| Crystal | System | Functional | Remark | Result |
|---|---|---|---|---|
| low-cristobalite SiO2(101) covered with OCH3 at an areal density of 4.9 nm⁻² | surface C atom (bonded to 3 H, and to O of the adsorbate; 0.7 Å above the adsorbate-free surface's top heavy atom) beside reacted H2O (split into CH4O (with CH3 from the slab, with no bond to the surface) and H (on O)), surface coverage 0.61 nm⁻² | HSE06 ΔSCF on r2SCAN+rVV10 geometries | its lab check passed, but had no case like this; other products may be lower | core-level C 1s binding energy (from the vacuum level of the adsorbate-free surface, calibrated to one measured line) 291.27 eV |
| bare TiO2 rutile (110) surface | C atom (in CH3; bonded to 3 H, and to Ti of the surface) of the adsorbed product of the step AlMe3 → AlMe2* + Me*, surface coverage 0.87 nm⁻² | r2SCAN ΔSCF on r2SCAN+rVV10 geometries | its lab check passed, but had no case like this; the product may have lower forms | core-level C 1s binding energy (from the vacuum level of the adsorbate-free surface, calibrated to one measured line) 288.36 eV |
| (0001)-oriented β-Si3N4 with surface concentrations of 6.0 × 10¹⁴ NH2/cm² and 6.0 × 10¹⁴ NH/cm² | C atom (in a molecule with no bond to the surface; bonded to 3 H and N; one of 8 alike) of intact adsorbed Sn(NMe2)4, surface coverage 0.67 nm⁻² | HSE06 ΔSCF on r2SCAN+rVV10 geometries | its lab check passed, but had no case like this | core-level C 1s binding energy (from the vacuum level of the adsorbate-free surface, calibrated to one measured line) 290.49 eV |
| half-monolayer (2×1) phase of O in triply coordinated sites on Mo(110) | C atom (in C4H9O; bonded to O and 3 C) of reacted Hf(OtBu)4 (split into C12H27HfO3 (on O) and C4H9O (on Mo)), surface coverage 0.55 nm⁻² | r2SCAN ΔSCF on r2SCAN+rVV10 geometries | its lab check passed, but had no case like this; other products may be lower | core-level C 1s binding energy (from the Fermi level, calibrated to one measured line) 286.03 eV |